Computed values

trigonal Cl6 Hg1 Sb1 V1 in P312, trigonal / r2SCAN+U+rVV10 / energy above hull: 150 meV/atom / density: 3.25 g/cm³ / formation energy with spin-orbit coupling: -0.978 eV/atom
orthorhombic dinickel silicide in Pmmn, orthorhombic / r²SCAN / states at the Fermi level per eV per atom of its element (Ni 3d): 0.38 / states at the Fermi level per eV per atom of its element (Si 3p): 0.19
monoclinic C₆H₂NF₅ in Cc, monoclinic / r2SCAN+rVV10 / field gradient Vzz (N): -9.23 ×10²¹ V/m² / field gradient's asymmetry (N): 0.31 / quadrupole coupling size (N): 4.56 MHz / highest NQR line (N): 3.77 MHz
YbAsO4 in I41/amd / r²SCAN / distance to the next valence band of its spin: 0.00 eV